Calculated properties

| compound | space group | case | functional | result |
|---|---|---|---|---|
| Ge₃Sb₂Se₃Te₃ | No. 12 | - | DFT-r2SCAN | density of states within about 0.4 eV of the Fermi energy 0.235 states/eV per atom |
| lanthanum manganese iron arsenide (La₉Mn₈Fe₂As₁₀) | No. 71 | - | DFT-PBE | E_form -0.66 eV atom⁻¹ |
| hafnium tin telluride (HfSnTe₄) | No. 74 | - | PET-OMAD-S (machine-learned potential) | E_form -0.44 eV atom⁻¹ |
| barium calcium titanium oxide (Ba₂CaTi₃O₉) | No. 65 | +3.6% shear strain between [001] and [100] | AM05 | directionally averaged hole effective mass (harmonic mean) 1.149 m0 |